MgNi2Si2 (I4/mmm), Ge on the Si site (GeSi), substitution level 1/10
functional: HSEsol
density of states within about 0.4 eV of the Fermi level: 0.376 states/eV per atom